Simulation summary

Si on the Al sublattice at the Σ3 (112)[1-10] symmetric tilt GB of Cu3Au-structured Al3Sc, substitutional at the most open Al site, one solute per 1.64 nm² by r²SCAN (remark: not checked against measurements) → energy change on moving the solute from a substitutional site in bulk Al3Sc to the segregation site -0.15 eV